## W2GeSi3 in P4/mmm
DFT-HSE06 results
DOS within ~0.4 eV of E_F: 0.085 states/eV per atom

## CoNiCuAl₃ in #156, -1.6% biaxial strain in the (11-20) plane
DFT-PBEsol results
cell volume per atom: 11.7 Å3/atom

## TaNi₂Al₃ in #123
PET-OMat-S (machine-learned potential) results
remark: without LO-TO splitting
maximum zone-center phonon frequency (no LO-TO splitting): 342 cm-1

## SrPtCuZn in #160
HSEsol results
DOS within ~0.2 eV of E_F: 0.346 states/eV per atom
average Fermi velocity: 6.936 10⁵ m/s

## ordered Ga₀.₆Al₀.₄P₀.₂As₀.₈ in #160
PBEsol0 results
cell volume per atom: 21.9 Å3/atom

## NbMnRuIr in #216, -0.5% biaxial strain in the (111) plane
DFT-PBEsol results
frequency of the lowest Γ-point optical mode (negative values denote imaginary frequencies): 175.8 cm-1

## Sr₂AgAs in #225
MACE-MPA-0 (machine-learned potential) results
formation energy: -0.70 eV atom⁻¹

## ordered Cd₀.₅Hg₀.₅S₀.₅Te₀.₅ in #25, -0.8% biaxial strain in the (001) plane
GAM results
cell volume per atom: 32.7 Å3/atom

## Sc₃AuIn₂ in #123
DFT-r2SCAN results
DOS within ~0.2 eV of E_F: 0.735 states/eV per atom
isotropically averaged Drude plasma energy: 3.942 eV
in-plane Drude plasma frequency: 3.656 eV
unscreened plasma frequency along c: 4.459 eV
(ρλ)_avg over directions: 14.57 10⁻¹⁶ Ω m²
(ρλ)_ab: 16.67 10⁻¹⁶ Ω m²

## TiRu2PtAl2 in Cmmm
DFT-r2SCAN results
remark: without LO-TO splitting
maximum zone-center phonon frequency (no LO-TO splitting): 349 cm-1

## PdO₂ in #164
r2SCAN+D3(BJ) results
electron effective mass: 0.76 m_0

## Ba₂RuAlO₆ in #225
DFT-HSE06 results
remark: not the ground state; doubtful: the differences between the cells may be largely numerical noise or rounding; without LO-TO splitting
maximum zone-center phonon frequency (no LO-TO splitting): 751 cm-1

## ordered In₀.₂Ga₀.₈Sb in #160
DFT-PBEsol results
cell volume per atom: 29.7 Å3/atom

## MoAs in #187
DFT-r2SCAN results
cell volume per atom: 16.1 Å3/atom

## V2NbNi in P4/mmm
DFT (LDA) results
calculated VBM–CBM gap: 0.00 eV

## NiPtAl₂ in #225
PET-OMat-S (machine-learned potential) results
G_Hill: 42.49 GPa
VRH-averaged elastic modulus E: 117.7 GPa
elastic constant C11: 188.1 GPa
elastic constant C12: 162.4 GPa
elastic constant C44: 89.15 GPa
isotropic Poisson ratio (VRH): 0.385

## Mg₅PdZn in #123
DFT-HSE06 results
DOS within ~0.2 eV of E_F: 0.311 states/eV per atom

## ScHOSe in P21/m, on the lattice of YHOSe
DFT-PBEsol results
frequency of the lowest Γ-point optical mode (negative values denote imaginary frequencies): 79.51 cm-1
relative permittivity ε_r (electronic contribution, averaged over directions): 6.914
long-wavelength index of refraction (isotropic average): 2.630

## Ba₂SrTl₃S₃Cl₃ in #8
DFT-HSE06 results
calculated VBM–CBM gap: 3.43 eV

## BaAgBi in P63/mmc
DFT-HSE06 results
frequency of the lowest Γ-point optical mode (negative values denote imaginary frequencies): 40.00 cm-1

## ordered Al₀.₅Ga₀.₅N in #160, -1.6% biaxial strain in the (0001) plane
DFT (LDA) results
strain energy E_s: 9.104 meV atom⁻¹
average in-plane stress (tensile positive): -8.312 GPa

## Sr₂MnO₃ in #71, +0.5% uniaxial strain along [010]
DFT-HSE06 results
DOS within ~0.2 eV of E_F: 0.079 states/eV per atom
near-E_F spin polarization: -4.20 %
strain energy E_s: 0.209 meV atom⁻¹
uniaxial stress σ (positive in tension): 0.944 GPa

## IrNiCu in #107
DFT (LDA) results
remark: without LO-TO splitting
maximum zone-center phonon frequency (no LO-TO splitting): 274 cm-1

## Ga₂O in #186
DFT-HSE06 results
formation energy: -0.76 eV atom⁻¹
expt.: Ga2O (phase not stated): formation enthalpy = -85 kcal/mol (298 K)